Computed values

AuBaGa (space group #198); r2SCAN+SOC (remark: doubtful: it includes the strain energy of another functional's geometry); formation energy: -0.8 eV per atom
cubic spinel CuO4Rh2, phosphorus substitutional on oxygen (PO), 1 in 16; DFT-r2SCAN; substitution energy: 1.9 eV
BrCl3Nb (space group #12); RS-DDH; calculated band gap: 2.7 eV
BaCu2Pt3 (space group #191), lanthanum substitutional on barium (LaBa), 1 in 6; optPBE-vdW; density of states within about 0.4 eV of the Fermi level: 0.475 states/eV per atom